DFT results

Q: What does r2SCAN meta-GGA give for Pt on Si's site next to Zn on Si's site in diamond cubic Si [Fd-3m] (net spin 0 μB at charge 0 and 1 μB at charge -1) (remark: such energies were too low in their lab check)?
A: The vertical photoionization energy (electron release from charge -1) is 0.15 eV and the vertical emission energy if radiative (hole capture at charge -1) is 0.63 eV.